HSE06 hybrid DFT run on NiBi2F8, Sn substituting for Bi in a sheet, 1 in 6 (remark: not the ground state; doubtful) finished: electron affinity = 5.2 eV
vdW-DF-C09 run on (100)-oriented MgBiS2Br surface (#12), film thickness 12.6 Å finished: electron affinity = 4.0 eV